A Cl atom (bonded to Hf, and to Ga of the surface; one of 4 alike) of intact adsorbed HfCl4 on clean GaN(101̄0) surface (areal coverage of 1.01 per square nanometer) was studied in r²SCAN on r²SCAN+rVV10 geometries, where its ground-state q_Bader(Cl) equals -0.65 e, its net Bader charge of the core-ionized chlorine atom, core-hole charge included equals 0.03 e, its Bader electrons gained by the adsorbate upon core-hole creation (overestimates the charge transfer) equals 0.27 and its range (max − min) of Cl 2p3/2 shifts over like atoms in the initial-state approximation equals 0.17 eV. Within HISS, an N vacancy with added H near the interface of Si3N4 on the polar faces of GaN (1.4 Å into the amorphous Si3N4 from interface 2, the N face, (000-1), of GaN against Si3N4) (remark: one site in one model; the passivant doesn't stay bonded at the defect; not checked against measurements) is found to have a H binding energy at fixed charge state q = +1 (free-atom reference, positive = bound) of 1.37 eV. Within RPBE on rescaled r²SCAN geometries, one additional B atom incorporated in an amorphous Ta₃₆Si₁₄N₅₀ matrix (ensemble average over cells, no zero-point contribution) (remark: not checked against measurements; the glass itself settled at a site, which makes this unsure; a most stable site has a host atom moved to another place, and a lower one may have been missed; a learned potential made the glass) is found to have a solution energy at the most stable site per atom, relative to α-rhombohedral B of -0.37 eV. layered hexagonal (held flat) AlN with Zn on 16.7% of the cation sites and Hf on 16.7% of the cation sites (clamped to the wurtzite phase's (0001) plane at -1% biaxial strain, one quasi-random Al32Zn8Hf8N48 cell) was studied in HSE06 on r²SCAN+rVV10 geometries (remark: not checked against measurements), where its relative energy with respect to the wurtzite film equals 387.2 meV per formula unit. A Zn atom (bonded to 4 O; 3.76 Å from the defect) at interstitial H (charge +1; as a hydroxyl; nearest metals Ga at 2.3 Å, Zn at 2.6 Å, Zn at 2.6 Å, Ga at 3.1 Å and Zn at 3.1 Å) in amorphous Ga-Zn-O with Ga:Zn = 2:1 was studied in LAK on r²SCAN geometries (remark: such values missed their lab check; a learned potential made the glass), where its ⁶⁷Zn quadrupolar coupling constant C_Q equals 18.7 MHz. Within r²SCAN+rVV10//rev-vdW-DF2, SiH₃CH₃/CH₃-covered δ-Ni₂Si(100) (b < a < c, Ni-terminated, 7.6 CH₃/nm²) (slab area 1.05 × 10⁻¹⁴ cm² per cell) (remark: the same calculation in rev-vdW-DF2 missed its lab check on clean surfaces) is found to have a binding energy to the surface (negative if bound) of -0.25 eV. Within r²SCAN, an O atom (bonded to 3 In; 3.07 Å from the defect) at interstitial H (charge +1; as a hydroxyl; nearest metals In at 2.6 Å, In at 2.7 Å, In at 2.7 Å, In at 2.9 Å and In at 2.9 Å) in amorphous In₂O₃ (remark: not checked against measurements; a learned potential made the glass; without the cell's charged background, about 0.2 eV higher per unit of positive charge; with the core hole its sign may differ) is found to have an O 1s binding energy shift in the initial-state approximation, relative to the O mean in the pristine film of -0.23 eV and a change in the atom's initial-state O 1s binding energy on introducing the defect of 0.01 eV. OH⁻-mediated In–N bond scission in the InN model cluster In(NH₂)₂(NH₃)-NHIn(NH₂)₂(NH₃) in water (3 extra explicit H2O, [etchant] = 1 M, hydrolysis pathway) was studied in PBE0-D3(BJ)/SMD//B3LYP-D4 (remark: this method missed its lab check; the change with temperature is unreliable; the metal has fewer neighbors than in many solids, so may react far more easily than its film; the metal may hold too few waters; ωB97M-V's barriers on metals are below measured ones; forms with a further bridge, which can be much lower, were left out), where its log10 of the per-bond transition state theory rate in s⁻¹ at 80 °C in 1 M etchant equals 6.6. The etch step (*O)SiF3 + HF(g) + NH3(g) → *OH + NH3(g) + SiF4(g) (HF breaking the last Si-O back bond, with NH3 as the proton's relay; once the site has reacted with 2 HF) on α-cristobalite SiO₂(101) slab terminated with F at an areal density of 4.9 nm⁻² (simulation box with 1.63 nm² in-plane area) was studied in transition-state theory on HSE06-D3(BJ)//r²SCAN+rVV10 with a CCSD(T) cluster correction (remark: r2SCAN+rVV10 missed its lab check on barriers; a barrierless path may exist; a higher saddle may lie on the way; the products lie above the transition state; the saddle covers only a later part of the step), where its log₁₀[k(25 °C)/s⁻¹] for crossing the barrier from the path's starting point equals 5.4, its log₁₀[k(250 °C)/s⁻¹] for crossing the barrier from the path's starting point equals 8.7 and its log₁₀[k(600 °C)/s⁻¹] for crossing the barrier from the path's starting point equals 10.4. the decomposition of surface-bound CCCH₂CH₂C(O)O to surface-bound CCCH₂CH₂CO and oxygen adatom on Ir(100) was studied in r²SCAN+rVV10//rev-vdW-DF2 (remark: not checked against measurements), where its reaction energy for separately adsorbed reactants and products equals -0.29 eV. Within PBEsol on HSE06 geometries, a Mn_Si center in sinoite (Si₂N₂O) (charge +1, spin 1, about C1 symmetry, nucleus: N with 1 Mn at 1.76 Å and 2 Si at 1.76 Å, 1.76 Å from the atom with the most spin, the higher in isotropic coupling's size of 2 such) (remark: the sign means little, as η is near 1) is found to have a C_Q(¹⁴N) of 1.23 MHz. Within r²SCAN, an extra Sc atom in porous organosilicate glass (SiCOH) with two methyl groups to three Si (mean over the most stable site of each cell) (remark: not checked against measurements; the glass is a bond-switching model) is found to have an ε(+2/+1) − E_v of 1.61 eV and an ε(+1/0) − E_v of 4.72 eV.